* CuAuAl2Se4 (I-4): TASK conduction-band effective mass 0.18 m₀
* Hf3Cu6Ga5 (C2/m), neutral Ga-site vacancy (5-fold site), 28-atom cell, from the pure elements: MACE-MPA-0 (machine-learned potential) E_form 1.77 eV
* Al3B5P5As3 (P3m1), Se substituting for P (site 1 of 5), 1 in 15: DFT (r2SCAN) a-axis lattice constant 3.507 Å, length of lattice vector c 23.68 Å, ΔV/V (per-atom volumes) 1.150 %
* ordered TiSi1.25Ge0.75 (Cm): DFT (PBEsol) bulk modulus B0 133 GPa